crystal  case  functional  remark  result
GaAs(110), with one OH on each top Ga and one H on each top As  etch step *Ga + *OH + HF(g) + HF(g) → *Ga-F + HF(g) + H2O(g) (HF turning OH into H2O, with a second HF as the proton's relay), 1.35 nm² cell  transition-state theory on RPBE//r²SCAN+rVV10  not checked against measurements; the products lie above the transition state; the surface is metastable, as it has a lower form  log10 of the kinetic constant in s⁻¹ for the adsorbed molecule passing over the barrier at 25 °C 5.3; log10 of the kinetic constant in s⁻¹ for the adsorbed molecule passing over the barrier at 250 °C 8.0; log10 of the kinetic constant in s⁻¹ for the adsorbed molecule passing over the barrier at 600 °C 9.4
low-cristobalite SiO2(101) with 4.9 single silanol groups per square nanometre  reaction O-Hf(C5H5)2Cl* + H2O → O-Hf(C5H5)2(OH)* + HCl (co-reactant's ligand exchange; following O-H* + HfCp2Cl2 → O-Hf(C5H5)2Cl* + HCl; the grafted Hf is bonded to one O of the surface), A = 1.63 nm² per surface cell  transition-state theory on r²SCAN+rVV10  this method missed its lab check on barriers; a higher saddle may lie on the way; the products lie above the transition state  log10[k(300 °C)/s⁻¹], starting from the adsorbed state 4.5; log10[k(400 °C)/s⁻¹], starting from the adsorbed state 5.7